* orthorhombic B4Mo2Ti3W (Amm2, #38): r2SCAN D_calc 8.22 g/cm^3, decomposition energy ΔE_d (compound minus competing phases) 9 meV atom⁻¹, energy of cohesion 6.52 eV/atom, density of states at the Fermi level 0.26 per eV per atom